{"compound": "GeSi5C5Sn", "space_group": "P3m1", "system": "+0.8% (0001) biaxial strain", "method": "SCAN", "density of states within about 0.4 eV of the Fermi level [states/eV per atom]": 0.099}
{"compound": "Ga3PAsSb", "space_group": "Cm", "method": "PET-OMat-S (machine-learned potential)", "volume [Å³/atom]": 24.7}
{"compound": "KNaMg2Bi2", "space_group": "P4mm", "method": "AM05", "energy of formation [eV/atom]": -0.41}
{"compound": "AlSc4Zr", "space_group": "P4/mmm", "method": "rMS-RPBEl", "volume [Å³/atom]": 23.3}
{"compound": "Rh5Cu", "space_group": "P4/mmm", "system": "at 12 GPa", "method": "r²SCAN", "change in volume [%]": -4.155}
{"compound": "PbCdSn2Te4", "space_group": "P2/m", "system": "uniaxial strain ε = -1.6% along [001]", "method": "BEEF-vdW", "energy relative to the unstrained cell [meV/atom]": 1.187, "uniaxial stress, positive in tension [GPa]": -0.652}
{"compound": "ZnIn2Se4", "space_group": "P-42m", "system": "+1% biaxial strain in the (001) plane", "method": "HSE06", "calculated band gap [eV]": 1.78, "experimental value": "unstrained ZnIn2Se4 (phase not stated): band gap = 1.82 eV (one of three discrepant reported values)"}
{"compound": "ScInGaN3", "space_group": "P3m1", "system": "under an applied pressure of 6 GPa", "method": "PET-MAD-S 1.6 (machine-learned potential)", "mean lattice thermal conductivity at 300 K [W/(m K)]": 8.168, "lattice thermal conductivity across the c axis at 300 K [W/(m K)]": 8.301, "lattice thermal conductivity along the c axis at 300 K [W/(m K)]": 7.903, "mean lattice thermal conductivity at 300 K with a single isotope of each element [W/(m K)]": 8.190}
{"compound": "Mg3ZnSeTe3", "space_group": "Cm", "system": "+1.5% biaxial strain in the (100) plane", "method": "HSE06", "longest distance from Se to its first shell of neighbours [Å]": 2.666, "strain normal to the (100) plane [%]": -1.075}
{"compound": "BaTiAs2O8", "space_group": "C2/m", "method": "HSE06", "volume [Å³/atom]": 15.0}
{"compound": "In3Al3Sb2As4", "space_group": "P3m1", "system": "under an applied pressure of 2 GPa", "method": "PET-OMAD-S+D3(BJ) (machine-learned potential)", "lowest optical phonon at the zone centre (negative if imaginary) [cm⁻¹]": 25.96}
{"compound": "MnFePt2Ni8", "space_group": "C2/m", "method": "PET-OMat-S (machine-learned potential)", "bulk modulus [GPa]": 139}
{"compound": "Mg2CuSi2", "space_group": "P4/mbm", "method": "HSE06", "energy of formation [eV/atom]": -0.02}
{"compound": "LiAgS", "space_group": "F-43m", "method": "r²SCAN", "remark": "doubtful: the cell is unstable against strain in DFT", "elastic constant C11 [GPa]": 49.89, "elastic constant C12 [GPa]": 64.06, "elastic constant C44 [GPa]": -5.63}
{"compound": "Si3C", "space_group": "P-3m1", "system": "+2% uniaxial strain along [11-20]", "method": "GGA-PBEsol", "lowest optical phonon at the zone centre (negative if imaginary) [cm⁻¹]": 89.73}
{"compound": "KOsF6", "space_group": "R-3m", "method": "GGA-PBEsol", "remark": "doubtful", "hole mass (harmonic mean over directions) [m_e]": 6.357}
{"compound": "Ti2NiAl3", "space_group": "P3m1", "method": "GGA-PBEsol", "lowest optical phonon at the zone centre (negative if imaginary) [cm⁻¹]": 58.13}
{"compound": "δ-AuSn", "space_group": "P63/mmc", "system": "-2.4% biaxial strain in the (0001) plane", "method": "GGA-PBEsol", "lowest optical phonon at the zone centre (negative if imaginary) [cm⁻¹]": 62.90}
{"compound": "Cd3ZnHgSe4Te", "space_group": "Cm", "method": "MACE-MPA-0 (machine-learned potential)", "volume [Å³/atom]": 30.2}
{"compound": "Ga3AlPAs3", "space_group": "Pmm2", "system": "uniaxial strain ε = +0.75% along [010]", "method": "GGA-PBEsol", "remark": "without LO-TO splitting", "top optical phonon [cm-1]": 412}
{"compound": "Y3Fe2Zn", "space_group": "P4/mmm", "method": "HISS", "net moment [μB/atom]": 0.92}
{"compound": "GaAl2BSb4", "space_group": "Amm2", "method": "r²SCAN", "volume [Å³/atom]": 26.4}
{"compound": "PdAlSn", "space_group": "F-43m", "method": "optB88-vdW", "volume [Å³/atom]": 20.2}
{"compound": "Zr4TiAg", "space_group": "P4/mmm", "method": "GGA-PBEsol", "calculated band gap [eV]": 0.00}